First-principles data

| compound | space group | case | experiment | functional | remark | E$_{form}$ [eV per atom] |
|---|---|---|---|---|---|---|
| K2FeRuO6 | R-3m | - | - | r2SCAN meta-GGA | - | -1.39 |
| tin sesquiselenide | R$\bar{3}$c, #167 | - | - | PET-OMAD-S (machine-learned potential) | - | -0.32 |
| AgAl$_3$NiPt | P3m1, #156 | - | - | DFT-LDA | doubtful: it includes the strain energy of another functional's geometry | -0.45 |
| MgO$_6$Ti$_3$ | R$\bar{3}$, #148 | - | - | r2SCAN meta-GGA | - | -3.14 |
| VPt12Pd3 | P4/mmm | - | - | HSE06 hybrid DFT | - | -0.18 |
| Co$_2$La$_4$Sn$_5$ | C2/m, #12 | - | - | r2SCAN meta-GGA | - | -0.63 |
| AlCoCu | P3m1, #156 | - | - | PET-OMat-S (machine-learned potential) | - | -0.03 |
| GeNb$_5$ | Cmmm, #65 | - | - | HSE06 hybrid DFT | doubtful: it includes the strain energy of another functional's geometry | -0.24 |
| Al$_3$Ga$_2$Mg$_2$ | C2/m, #12 | - | - | DFT (PBEsol) | - | -0.06 |
| Mg2CdHg5S8 | I-42m | - | - | PBEsol+D3 | doubtful: it includes the strain energy of another functional's geometry | -0.67 |
| BaMgAu2Zn | I-4m2 | - | - | r2SCAN meta-GGA | - | -0.60 |
| Ba$_2$La$_4$O$_2$Sb$_3$ | I4/mmm, #139 | - | - | HSE06 hybrid DFT | doubtful: it includes the strain energy of another functional's geometry | -1.90 |
| AlNaO$_6$Sn$_2$ | R3, #146 | - | - | HSE06 hybrid DFT | - | -2.05 |
| InKO$_2$ | P6$_3$/mmc, #194 | - | - | DFT (PBEsol) | - | -1.64 |
| BiCu$_2$O$_4$ | I4$_1$/a, #88 | - | - | r2SCAN meta-GGA | doubtful | -0.93 |
| TiTa2NbC4 | I-4m2 | - | - | HSE06 hybrid DFT | doubtful: it includes the strain energy of another functional's geometry | -0.84 |
| AsGa$_2$In$_2$N$_3$ | P3m1, #156 | - | - | HSE06 hybrid DFT | doubtful: it includes the strain energy of another functional's geometry | -0.06 |
| I$_6$Mg$_2$Mn | P$\bar{3}$1m, #162 | - | - | rVV10 | - | -1.18 |
| BrFOSn$_2$ | Cmme, #67 | - | - | r2SCAN meta-GGA | - | -1.55 |
| Ag$_3$Ba$_2$CuO$_4$ | C2/m, #12 | - | - | DFT (PBEsol) | - | -1.19 |
| AgAuGe$_2$La | I$\bar{4}$m2, #119 | - | - | vdW-DF-cx | doubtful: it includes the strain energy of another functional's geometry | -0.56 |
| tetragonal calcium titanium trioxide | I4/mcm, #140 | - | CaTiO3 (monoclinic): formation enthalpy -1662 kJ/mol | r2SCAN meta-GGA | - | -3.47 |
| CoTi$_4$Zn$_3$ | P4/mmm, #123 | - | - | DFT (PBEsol) | - | -0.25 |
| Ag$_2$InZn | I4/mmm, #139 | - | - | PET-OMat-S (machine-learned potential) | - | 0.00 |
| InSiTe$_3$ | C2/m, #12 | - | - | rVV10 | - | -0.17 |
| Al$_8$CuRh$_2$ | C2/m, #12 | - | - | r2SCAN+SOC | - | -0.48 |
| Al$_3$GaNi$_2$Y$_2$ | Cm, #8 | - | - | r2SCAN meta-GGA | - | -0.70 |
| Ag$_3$CaY$_5$ | Amm2, #38 | - | - | r2SCAN meta-GGA | - | -0.17 |
| CoRh$_2$Se$_6$ | C2/m, #12 | - | - | DFT (PBEsol) | - | -0.44 |
| KLi2LuSb2 | P-3m1 | - | - | r2SCAN meta-GGA | - | -0.88 |
| AsF$_2$N | Cmc2$_1$, #36 | - | - | rVV10 | - | -0.94 |
| antimony tritelluride | P$\bar{3}$m1, #164 | nanosheet, 1-layer | - | SCAN+rVV10 | - | -0.04 |